r2SCAN + SOC run on La2Zr2O7 [C2/m], hole transport finished: peak thermoelectric power factor per relaxation time at room temperature = 17 ×10¹⁰ W/(m K² s), peak thermoelectric power factor per relaxation time at 600 K = 23 ×10¹⁰ W/(m K² s), peak thermoelectric power factor per relaxation time at 900 K = 25 ×10¹⁰ W/(m K² s)
HSE06 + SOC run on 1T-ZrS2, hole transport finished: peak thermoelectric power factor per relaxation time at room temperature = 11 ×10¹⁰ W/(m K² s), peak thermoelectric power factor per relaxation time at 600 K = 25 ×10¹⁰ W/(m K² s), peak thermoelectric power factor per relaxation time at 900 K = 52 ×10¹⁰ W/(m K² s)
HSE06 + SOC run on C3H4AgN3 [Pna21], electrons finished: peak thermoelectric power factor per relaxation time at room temperature = 17 ×10¹⁰ W/(m K² s), peak thermoelectric power factor per relaxation time at 600 K = 31 ×10¹⁰ W/(m K² s), peak thermoelectric power factor per relaxation time at 900 K = 36 ×10¹⁰ W/(m K² s)
HSE06 + SOC run on PdSeO3 [P21/m], CB electrons finished: peak thermoelectric power factor per relaxation time at room temperature = 10 ×10¹⁰ W/(m K² s), peak thermoelectric power factor per relaxation time at 600 K = 28 ×10¹⁰ W/(m K² s), peak thermoelectric power factor per relaxation time at 900 K = 41 ×10¹⁰ W/(m K² s)